First-principles data

formula & space group & theory & mean net atomic charge of Cs from Bader analysis [e] & mean net atomic charge of Cu from Bader analysis [e] & mean net atomic charge of I from Bader analysis [e] & mean net atomic charge of Cl from Bader analysis [e] \\
\hline
CuCs2I2Cl4 & I4/mmm & r2SCAN+rVV10 & 0.87 & 0.92 & -0.03 & -0.65 \\